Computed values

Zn/Si co-substituted Al0.67Sc0.33N in the layered hexagonal phase, kept flat, with cation-site fractions of 4.17% and 4.17%, respectively, 0 GPa, Al28Sc16Si2Zn2N48 quasirandom supercell, single configuration by HSE06 on r2SCAN+rVV10 geometries (remark: not checked against measurements) → VBO vs. wurtzite phase, anion-site alignment 0.96 eV, CBM relative to wurtzite CBM (aligned at the anions) -0.39 eV